Calculated properties

DFT-HSE06 predicts that the Ti_Hf–Al_Hf pair in m-hafnium dioxide (charge 0, spin 1/2, about C1 symmetry, nucleus: O with 1 Al at 1.85 Å and 2 Hf at 2.03 to 2.13 Å, 2.68 Å from the atom with the most spin) (remark: a lower, rearranged state exists) has a p contribution to the site's PAW-sphere spin magnetisation of 0.026 electrons.
DFT-HSE06 predicts that La on Zr's site next to N on O's site in HfZrO4 [Pc] (polar orthorhombic phase, Hf and Zr in alternate (001) planes, charge +1, spin 1/2, on the O site with 2 Hf and 2 Zr at a mean 2.19 Å, about C1 symmetry, nucleus: O with 2 Zr at 2.01 to 2.24 Å and 1 Hf at 2.10 Å, 2.63 Å from the atom with the most spin) has a p contribution to the site's PAW-sphere spin magnetisation of 0.020 electrons.